a free-standing (0001) film of 7 cation layers cut from wurtzite (P63mc) AlN, 2×2 cell, with 3 × (OH⁻ added on the positive face and H⁺ added on the negative face), doped with 1 Sc for Al per 33 Å² cell, dopants in the middle layers; r2SCAN+rVV10 (remark: not checked against measurements); mean effective co-ordination number of scandium: 4.0; mean distance from Sc to its bonded neighbours: 2.024 Å; average Bader effective charge of Sc: 1.85 e; mean Δ(bond vector) far from dopants: 0.01 Å
the gas-phase ligand exchange MoO2(acac)2 + Al(CH3)2Cl → MoO2(acac)Cl + Al(acac)(CH3)2, acac: acetylacetonate; PW6B95-D3(BJ)//ωB97X-D3(BJ) (remark: not checked against measurements); ΔH‡ (298 K, singlet path, vs. separated reactants): -75.4 kJ mol⁻¹
adsorbate-free MgO(100), one impact of a neutral 15 eV Ar atom, incident along the normal, on a line that passes 1.09 Å from O at the top and 1.11 Å from Mg at the top, slab at 0 K, at the moment of the greatest force on the projectile; r2SCAN+rVV10 on r2SCAN geometries (remark: not checked against measurements; one trajectory, not a mean); potential energy referenced to the undisturbed surface and a distant projectile: 7.60 eV
(101) face of α-cristobalite SiO2 carrying 4.9 NH2 per nm², etch step (*O)2SiF2 + HF(g) + HF(g) → (*O)SiF3 + *OH + HF(g) (HF breaking the Si-O back bond, with a second HF as the proton's relay; once the site has reacted with 1 HF), 1.63 nm² cell; transition-state theory on HSE06-D3(BJ)//r2SCAN+rVV10 with a ωB97M-V cluster correction (remark: r2SCAN+rVV10 missed its lab check on barriers; a higher saddle may lie on the way; the surface is metastable, as it has a lower form); log₁₀[k(25 °C)/s⁻¹] for reaction from the adsorbed complex: -12.3; log₁₀[k(250 °C)/s⁻¹] for reaction from the adsorbed complex: -1.9; log₁₀[k(600 °C)/s⁻¹] for reaction from the adsorbed complex: 3.7
Si(110) surface with each topmost Si atom bonded to one F atom, etch step (*Si)(*SiF)2SiF + Cl(g) → (*Si)(*SiF)SiClF + *SiF• (Cl• breaking the Si-Si chain bond), 1.25 nm² cell; HSE06-D3(BJ)//r2SCAN+rVV10 (remark: this method missed its lab check on barriers; a barrierless path may exist; a lower path may exist; any barrier to the etchant's arrival is left out; other bonds change too; semilocal DFT tends to lower or remove radicals' barriers; the saddle covers only a later part of the step; the saddle covers only part of the step; the saddle may be that of another motion); energy barrier for the reverse reaction: 1.25 eV
the gas-phase protolysis SiH3N(CH3)2 + (CH3)2NNH2 → SiH3NHN(CH3)2 + HN(CH3)2; ωB97M-V//ωB97X-D3(BJ); Eckart tunnelling correction κ for the highest-energy TS at 100 °C: 3.8; Eckart tunnelling correction κ for the highest-energy TS at 200 °C: 2.2; Eckart tunnelling correction κ for the highest-energy TS at 300 °C: 1.7; Eckart tunnelling correction κ for the highest-energy TS at 400 °C: 1.4
In2O3 in the amorphous state, O atom (bonded to 4 In; 3.92 Å from the defect) at an O vacancy holding one H (charge +1; as H on metal; the missing O was bonded to 4 In; nearest metals In at 2.0 Å, In at 2.3 Å, In at 2.4 Å, In at 2.8 Å and In at 4.0 Å); DFT (r2SCAN) (remark: not checked against measurements; a learned potential made the glass; without the cell's charged background, about 0.2 eV higher per unit of positive charge; with the core hole its sign may differ); initial-state chemical shift of the O 1s binding energy from its mean in the defect-free film: 0.41 eV; ΔEB(O 1s, initial state) with respect to the same site in the defect-free cell: 0.03 eV
OH-terminated m-HfO2(-111) (terminal OH: 2.3 nm⁻², bridging OH: 2.3 nm⁻²), F atom (bonded to Hf of the surface; accepting an H bond from O) of reacted SiMe3F (split into C3H9Si (on O) and F (on Hf)), coverage 0.76 per nm²; PBEsol ΔSCF on r2SCAN+rVV10 geometries (remark: not checked against measurements; other products may be lower); core-level F 1s binding-energy shift (relative to F bonded to Si in gaseous SiMe3F): -2.56 eV
Nb2N (space group P-31m), Sb_N, the lowest of the inequivalent sites; PBEsol on r2SCAN geometries (remark: not checked against measurements); E_sol(Sb) vs. bulk Sb and N2: 9.01 eV
single Y atom adsorbed on Cu(100); RPBE (remark: the same calculation in r2SCAN+rVV10 missed its lab check on metal adatoms); ΔE_ads from the free atom (negative = exothermic): -3.485 eV
NbSi2 (space group P6222), free-standing 1.2 nm thick (10-10) film, 17 atomic layers, both faces Si-terminated and cut 0.66 Å above the next Si layer, 300 K, current along [1-210]; DFT (r2SCAN) (remark: not checked against measurements); ballistic conductance per unit width: 3.59 G₀/nm; Sharvin conductance per unit area: 0.231 ×10¹⁵ S/m²; ballistic conductance per unit area normalised by its bulk value: 0.647; electrical conductivity normalized to the bulk value for the same constant relaxation time: 0.317
an extra Mo atom in amorphous ZrSiO4, charge +2, mean over cells; DD-PBE0 on r2SCAN geometries (remark: not checked against measurements; a learned potential made the glass); energy barrier to migrate 10 Å from the most stable site: 2.53 eV
oxygen interstitial near the heterointerface of an amorphous Al2O3 film on amorphous In3GaZn2O8, 1.4 Å into the amorphous Al2O3 from interface 2, bonded to 1 Al + 2 O at charge +2, bonded to 3 Al + 1 In at charge -2; hybrid DFT (HSE06) (remark: one site in one model); total spin magnetisation in charge state +2: 0.00 μ_B; O–O bond length, the shortest bond of the O atom, in charge state +2: 1.381 Å; atomic charge of O in the intrinsic atomic orbital basis, charge state +2: -0.03 e
AlN(0001) with 0.75 F per top-layer Al atom, surface F atom (bonded to Al; 0.1 Å below the adsorbate-free surface's top heavy atom; one of 4 alike) beside intact adsorbed H2S, coverage 1.00 per nm²; r2SCAN ΔSCF on r2SCAN+rVV10 geometries (remark: its lab check passed, but had no case like this; the slab has an unscreened polarization field; the slab's own field lowers the top's lines by roughly 0.55 eV against the substrate's; a bond of the surface opens); F 1s binding energy (referenced to the vacuum level of the adsorbate-free surface, calibrated to one measured line): 690.61 eV
bare Ru(0001), band of the C-C stretch of CH bonded to two C and Ru (mixed with the bend of CH bonded to two C and Ru; the 3rd highest in wavenumber of 3 such; one mode per cell) at the reacting site before the step C5H5* → C5H4* + H* (earlier: Cp is adsorbed alone), 1.0 nm² cell; rev-vdW-DF2 (remark: such values missed their lab check in r2SCAN+rVV10); harmonic vibrational wavenumber ν̃: 919 1/cm
H interstitial near the amorphous HfO2/monolayer WSe2 interface, 5.3 Å into the amorphous HfO2 from interface 1, bonded to 1 O at charge +1, bonded to 3 Hf at charge -1; HISS (remark: one site in one model; one charge is only metastable; its depth differs with its charge; the same calculation in HSE06 missed its lab check); trap energy above the valence band of 1L WSe2, +1/0 transition: 3.42 eV